Simulation summary

We ran PBEsol on rutile TiO2 codoped with 1 B_Ti and 1 F_O per 8 f.u. (most stable of the configurations tested, unstressed P1 structure, axes as in ideal rutile with a ≤ b) (remark: the same calculation in PBEsol on the r2SCAN+rVV10 structure missed its lab check) and found that its high-frequency dielectric constant along a is 6.11, its ε^∞_bb is 6.05 and its high-frequency dielectric constant along c is 7.23.
When the reaction O-H* + Hf(MeCp)2Me(OMe) → O-Hf(MeCp)2Me* + MeOH (Hf(MeCp)2Me(OMe) = methoxo(methyl)bis(methylcyclopentadienyl)hafnium) at a full inhibitor layer of (dimethylamino)trimethylsilane (bound by SiMe3(NMe2) + H* → SiC3H9* + C2H7N; 2.5 per nm²) on amorphous HfO2 with 6.7 OH per nm² (1.19 nm² cell, gas at 10 Pa) is calculated with transition-state theory on ωB97M-V//r2SCAN+rVV10 (remark: not checked against measurements; a surface atom is drawn up, over an unknown barrier; an unconfirmed saddle; one patch of a glass that a learned potential made; with estimated vibrations), the log10 of the net rate per site in s⁻¹ at 150 °C, ignoring competing reactions is -21.8, the log10 of the net rate per site in s⁻¹ at 250 °C, ignoring competing reactions is -18.4 and the log10 of the net rate per site in s⁻¹ at 350 °C, ignoring competing reactions is -16.1.
When Ru(EtCp)2 adsorbed on bare Ru(0001) (coverage 0.99 per nm², reacted: split into RuC14H16 (on Ru) and 2 × H (on Ru), 2 C-H bonds opened) is calculated with vdW-DF2 (remark: the same calculation in r2SCAN+rVV10 missed its lab check; other products may be lower), the ΔE_ads, reactive, from the gas phase (exothermic < 0) is -0.74 eV.
When O at an interstitial site in amorphous Ga-Zn oxide (Ga:Zn = 5:1 at. ratio) (at a site where it rests at charge 0 as a peroxide ion, with O bonded to Ga at 1.90 Å, and O bonded to Ga at 1.92 Å, Ga at 2.01 Å) is calculated with r²SCAN (remark: a learned potential made the glass; not checked against measurements, and a related check on crystals missed; the RPA puts such levels lower in energy; one site in one model), the (0/2−) thermodynamic transition level below the conduction band edge is 1.42 eV.
When C trapped at a vacancy of Ni in Ni3Al (Pm-3m) (C at a site neighboring 5 Ni) is calculated with RPBE on rescaled r2SCAN geometries (remark: not checked against measurements; run without spin, though r2SCAN would give the crystal moments), the E_b of interstitial C to the vacancy (no ZPE, E_b > 0 for attraction) is 0.06 eV and the energy released when the vacancy captures an interstitial C atom (positive if exothermic, with r²SCAN zero-point correction) is 0.07 eV.
When gaseous PhCHO (name: benzaldehyde) is calculated with ωB97M-V//ωB97X-D3(BJ), the C 2p character of the orbital vacated on vertical ionization is 90 %, the O 2p character of the orbital vacated on vertical ionization is 8 % and the root-mean-square (RMS) radius of the orbital from which the electron is removed in vertical ionization is 2.0 angstrom.
We ran r2SCAN+rVV10 on the reaction Bi (adatom) + Sb (top layer) → Bi (top layer) + Sb (adatom) (an adatom's exchange into the top layer) on bare GaSb(110) surface (1.58 nm² simulation cell) (remark: not checked against measurements) and found that its reaction energy ΔE is 0.25 eV.
We ran rev-vdW-DF2 on r2SCAN+rVV10 geometries on a single Mo adatom on free-standing pristine monolayer 1H-WSe2 under 6% biaxial tensile strain (remark: the same calculation in r2SCAN+rVV10 missed its lab check) and found that its binding energy at the most stable site, relative to the free atom (positive = bound) is 4.78 eV.
When a vacancy of O in ZrSiO4 (I41/amd) (charge 0) is calculated with r²SCAN (remark: such values missed their lab check), the initial-state O 1s core-level binding-energy shift relative to the perfect crystal (single atom 2.4 Å from the defect center, lower value of the 2 inequivalent sites at that distance) is -0.11 eV, the initial-state chemical shift of the oxygen 1s binding energy, referenced to the perfect lattice, for the atom with the higher value of 2 distinct kinds lying 2.4 Å from the centre of the defect is 0.29 eV, the initial-state O 1s core-level binding-energy shift relative to the perfect crystal, averaged over 2 atoms 2.7 Å from the defect center is -0.20 eV, the initial-state ΔE_B(O 1s) w.r.t. perfect crystal (avg. of 2 atoms at r = 2.8 Å from defect center, lower-valued of 2 site types at this r) is 0.04 eV, the initial-state O 1s core-level binding energy shift relative to the pristine crystal, averaged over 2 atoms at 2.8 Å from the defect center (higher value of 2 inequivalent site types at that distance) is 0.12 eV and the initial-state O 1s core-level binding-energy shift relative to the perfect crystal, averaged over 2 atoms 3.1 Å from the defect center is 0.06 eV.
When an O vacancy in amorphous In-Ga-Zn oxide (In:Ga:Zn = 2:1:3) (162-atom sample no. 5, Fermi level at the conduction band minimum, against ½O2) is calculated with HSE06 (relaxed in HSE06) (remark: a learned potential made the glass; not checked against measurements), the E_form (q = +2, most stable site) is 1.79 eV and the E_form (q = 0, most stable site) is 2.34 eV.
When a Ce-on-Ga substitution (Ce_Ga) in ZnInGaO4 (R3m) is calculated with r²SCAN, the number of unpaired electrons in the +1 charge state is 0.0 and the number of unpaired electrons in the 0 charge state is 1.
When the gas-phase reaction Ta(OMe)5 → TaH(OMe)4 + HCHO is calculated with PBE0-D3(BJ) (remark: not checked against measurements), the ΔrH(298 K) is 219.2 kJ mol⁻¹ and the reaction entropy change at 298 K, 1 bar is 155 J/(mol K).
We ran PBEsol on the Sn–vacancy pair moving on the In sublattice in bixbyite In2O3 (Ia-3) (path: the lowest for long-range travel, charge -2) (remark: a rival form or path lies close; not checked against measurements) and found that its migration volume (positive if pressure raises the barrier) is 1.0 Å3, its rate of change of the diffusion barrier with equibiaxial tensile strain in the (001) plane, lowest value over orientations is -111 meV/%, its biaxial strain sensitivity of the activation energy for migration, (001) plane, tension positive, signed maximum over orientations is 94 meV/%, its lower limit over orientations of the slope of hopping barrier versus tensile strain, uniaxial loading along [110] is -50 meV/% and its (∂E_m/∂ε)_max over orientations, uniaxial stress along [110], tension positive is 71 meV/%.
When the Cr–Ba pair (neutral atoms, isolated) (lowest-energy state found, with respect to the isolated atoms) is calculated with scalar-relativistic PBE0 (remark: not checked against measurements), the interatomic potential at 1.3 Å is 44.69 eV, the interatomic potential at 1.4 Å is 29.27 eV, the interatomic potential at 1.5 Å is 19.20 eV, the interatomic potential at 1.6 Å is 12.62 eV, the interatomic potential at 1.8 Å is 5.682 eV and the interatomic potential at 2 Å is 2.639 eV.
We ran harmonic transition-state theory on RPBE//rev-vdW-DF2 on the reaction Ti(N(CH3)2)2Cl2* → Ti(CH3NCH2)(N(CH3)2)Cl2* + H* on N/Ti-terminated TiN(100) (remark: the barrier may be too low, as DFT didn't follow the whole path) and found that its log₁₀ of the forward rate constant k_f (s⁻¹) at 200 °C is 1.2, its log₁₀ of the forward rate constant k_f (s⁻¹) at 300 °C is 3.4, its log₁₀ of the forward rate constant k_f (s⁻¹) at 400 °C is 5.0, its log10 of the reverse rate coefficient in s⁻¹ per surface site at 300 °C, for unit coverages of the reacting species is 7.9 and its base-10 logarithm of the reactive sticking coefficient at 300 °C is -14.0.
We ran scalar-relativistic PBE0 on the Xe–Hf pair (neutral atoms, isolated) (lowest-energy state found, with respect to the isolated atoms) (remark: not checked against measurements) and found that its interatomic potential at 0.9 Å is 474.6 eV, its interatomic potential at 1 Å is 307.9 eV and its interatomic potential at 1.1 Å is 204.5 eV.
When the gas-phase ion-pair formation e⁻ + Hf(MeCp)2 → Hf(MeCp)⁺ + MeCp⁻ + e⁻ is calculated with PBE0-D3(BJ)//ωB97X-D3(BJ) (remark: not checked against measurements; a ground state's spin is unsure), the thermodynamic energy threshold E_thr at 0 K is 8.81 eV.
We ran r²SCAN on an O atom (bonded to 1 In, 1 Ga and 2 Zn; 3.41 Å from the defect) at interstitial H (charge -1; as a hydroxyl; nearest metals Zn at 2.4 Å, Zn at 2.4 Å, Zn at 2.6 Å, Ga at 2.7 Å and Ga at 2.8 Å) in a-InGaZnO (In:Ga:Zn = 1:3:6) (remark: such values missed their lab check; a learned potential made the glass; metals trap two of the electrons, and in HSE06 such forms are almost never as stable as charge +1; includes a lasting rearrangement of the glass) and found that its NQCC C_Q for ¹⁷O is -3.20 MHz and its electric field gradient asymmetry parameter is 0.61.
We ran rev-vdW-DF2 on the reaction Co(EtCp)* + H* → Co* + EtCpH* on Si-terminated CoSi2(111) (EtCpH: 1-ethylcyclopentadiene) (remark: this method missed its lab check; the saddle is only one stage's, and another may be higher; DFT didn't follow the whole path; the saddle is mainly another motion than the bond's breaking) and found that its reaction barrier referenced to the separately adsorbed reactants is 1.91 eV.
When the band of the antisymmetric Hf-O stretch of O bonded to C and Hf (one mode per cell) at the reacting site after the step O-H* + Hf(OMe)4 → O-Hf(OMe)3* + MeOH on SiO2(101) (α-cristobalite, 4.9 single silanols/nm²) (slab model with a cell area of 1.6 nm²) is calculated with rev-vdW-DF2 (remark: the product may have lower forms), the d_avg of the bonds involved in the stretching mode is 1.994 angstrom.
When the reaction HfCl4 → HfCl3* + Cl* at a full inhibitor layer of ethanol (bound by EtOH → C2H5O* + ½ H2; 5.9 per nm²) on bare Mo(110) (1.54 nm² cell, gas at 10 Pa) is calculated with transition-state theory on optB88-vdW//r2SCAN+rVV10 (remark: not checked against measurements; a higher saddle may lie on the way; from a constrained structure, not a true saddle; includes a rearrangement of the surface; the inhibitors move aside, over an unknown barrier; the top may be a constrained point on the way into the layer; with estimated vibrations), the log10 of the net rate per site in s⁻¹ at 150 °C, ignoring competing reactions is -7.0, the log10 of the net rate per site in s⁻¹ at 250 °C, ignoring competing reactions is -5.8 and the log10 of the net rate per site in s⁻¹ at 350 °C, ignoring competing reactions is -5.1.
We ran r2SCAN ΔSCF on r2SCAN+rVV10 geometries on a surface O atom (bonded to Al, and to P of the adsorbate; level with the adsorbate-free surface's top heavy atom) beside reacted PCl3 (split into Cl2P (on O) and HCl (with H from the slab, with no bond to the surface)) on amorphous Al2O3 with 7.2 OH per nm² (coverage 0.90 per nm²) (remark: its lab check passed, but had no case like this; one small patch, and a learned potential made the glass; the surface is metastable, as it has a lower form; other products may be lower) and found that its O 1s binding energy (referenced to the vacuum level of the adsorbate-free surface, calibrated to one measured line) is 537.02 eV, its E_B(O 1s) − E_B(substrate O 1s) is 0.99 eV, its initial-state part of BE(O 1s) − BE(substrate O 1s) is 0.88 eV and its final-state component of the O 1s CLS (referenced to the substrate line) is 0.11 eV.
We ran HSE06 on r2SCAN+rVV10 geometries on antipolar orthorhombic (Pbca) ZrO2 with Ge on 12.5% of the cation sites, with the dopants filling adjacent cation planes in turn, normal to the polar phase's c axis (relaxed lattice, Zr28Ge4O64 simulation cell) (remark: not checked against measurements) and found that its calculated band gap (counting any defect levels) is 4.99 eV.
We ran HSE06 on r2SCAN+rVV10 geometries on tetragonal (P42/nmc) Hf0.5Zr0.5O2:Sr with Sr at a cation-site fraction of 6.25% and compensating V_O at an O-site fraction of 3.12% (film constrained in plane to the (001) net of the polar phase, biaxially strained by 0%, own lowest-energy orientation, alloy modeled by one Hf15Zr15Sr2O62 SQS) (remark: not checked against measurements; the tetragonal cell is distorted, and is tetragonal only on average) and found that its calculated band gap (counting any defect levels) is 5.58 eV.
When the Mn–I pair (neutral atoms, isolated) (lowest-energy state found, with respect to the isolated atoms) is calculated with scalar-relativistic LDA (remark: not checked against measurements), the interatomic potential at 0.3 Å is 8292.3 eV, the interatomic potential at 0.35 Å is 5603.9 eV, the interatomic potential at 0.4 Å is 3931.7 eV, the interatomic potential at 0.45 Å is 2838.1 eV, the interatomic potential at 0.5 Å is 2051.9 eV and the interatomic potential at 0.6 Å is 1102.1 eV.
We ran r2SCAN-D4//ωB97X-D3(BJ) on the gas-phase dissociation Ru(O2CH)2 → Ru(O2CH) + O2CH (remark: not checked against measurements) and found that its bond dissociation energy D_0 is 4.45 eV.
When interstitial O in amorphous Ga-Zn oxide (Ga:Zn = 1:5) (at a site where it rests at charge 0 as a peroxide ion, with O bonded to Zn at 2.03 Å, Zn at 2.04 Å, Zn at 2.06 Å, and O bonded to Zn at 1.93 Å, Zn at 2.10 Å, Fermi level at the conduction band minimum, against ½O2) is calculated with r²SCAN (remark: a learned potential made the glass; not checked against measurements, and a related check on crystals missed; a single hole may be bound too weakly; one site in one model), the ΔE_f (charge -1) is -0.28 eV.
We ran HSE06-D3(BJ)//r2SCAN+rVV10 on the reaction Ge-H* + WF6 → Ge-WF5* + HF (ligand exchange on a hydrogen-ended surface) on germanium (100)-(2×1) surface, dimer dangling bonds each saturated by one H (1.28 nm² simulation cell) (remark: not checked against measurements) and found that its activation energy from the adsorbed state is 1.64 eV, its transition-state energy relative to the separated reactants is 1.23 eV, its backward barrier from the adsorbed products is 0.89 eV and its overall barrier height, largest energy difference between any state and a later, higher one, counting desorption is 1.64 eV.
We ran r2SCAN+rVV10 on adsorbed COS on the Si0.5Ge0.5(100)-2×1 surface with singly H-terminated dimers (one H per dimer atom) (adsorbed as the whole molecule, 0.82 per square nanometre) (remark: not checked against measurements; one random arrangement of the alloy) and found that its adsorbate binding energy E_b (more negative = stronger binding) is -0.21 eV.
We ran r2SCAN+rVV10//rev-vdW-DF2 on SiH3N(C(CH3)(NCH3))(CH3) adsorbed on Si-terminated IrSi(011) (axes b < a < c) (remark: the same calculation in rev-vdW-DF2 missed its lab check; some starts fell apart, so it may be short-lived) and found that its adsorption energy ΔE_ads (exothermic negative) is -2.03 eV and its formation energy with CH4(g), NH3(g), SiH4(g) and H2(g) as reference species is 2.85 eV.
We ran ωB97M-V//ωB97X-D3(BJ) on the formation of Hf(SiClF2)Cl3 from HfCl4 and SiF2 via gas-phase insertion (remark: this method missed its lab check on activation energies; DFT didn't confirm the whole path) and found that its TS enthalpy at 298 K relative to separated reactants (singlet pathway, step 1 of 2) is -36.1 kJ mol⁻¹.
When a Ti-on-Mg substitution (Ti_Mg) in MgO (ground-state configuration in each charge state) is calculated with HSE06 (remark: the supercell may bias an open shell's anisotropy; not checked against measurements), the ΔE_form at ε_vol = -1.5% (hydrostatic), q = +1, E_F at VBM is 34 meV, the ΔE_form at ε_vol = +1.5% (hydrostatic), q = +1, E_F at VBM is -31 meV, the E_f(ε) − E_f(0) for charge state q = +1 with E_F at the VBM, biaxial strain ε = -2% in the (001) plane, most favorable orientation is 102 meV, the E_f(ε) − E_f(0) for charge state q = +1 with E_F at the VBM, biaxial strain ε = +2% in the (001) plane, most favorable orientation is -62 meV, the ΔE_form (-1% strain, uniaxial stress ∥ [110], q = +1, E_F at VBM, most stable orientation) is 42 meV and the ΔE_form (+1% strain, uniaxial stress ∥ [110], q = +1, E_F at VBM, most stable orientation) is 22 meV.